First-principles data

C49-titanium disilicide(130) slab | r2SCAN+rVV10 | E_surf 1.97 J/m²
Zn2V4O9 (P1, triclinic) | r2SCAN+U+rVV10 | calculated Eg 0.31 eV